Q: What does DFT-HSE06 give for a P-for-Si substitution (PSi) (site 1 of 7) in monoclinic ordered Sn0.25Ge0.3125Si0.4375 [Cm, No. 8] (1 out of 14) (remark: doubtful: it includes the strain energy of another functional's geometry)?
A: The ΔE_sub is 0.39 eV.